Computed values

bare Ru(0001), reaction [C2H5O]* + Hf(NEtMe)4 → NEtMe* + [C2H5O]Hf(NEtMe)3 (Hf(NEtMe)4 = tetrakis(ethylmethylamido)hafnium) at a full inhibitor layer of ethanol (bound by EtOH → C2H5O* + ½ H2; 5.7 per nm²), less one molecule per cell,, 1.57 nm² cell by r²SCAN+rVV10 (remark: an unconfirmed saddle) → transition-state Bader charge of the reacting Ru atom 0.08 e, transition-state Bader charge of the reacting O atom -1.26 e, transition-state Bader charge of the reacting Hf atom 2.51 e, transition-state Bader charge of the reacting N atom -1.13 e